Simulation summary

r2SCAN+SOC gives AuSi4Sb2 (No. 12) a density of electronic states g(E) within roughly 0.2 eV on either side of the Fermi level of 0.296 states/eV per atom.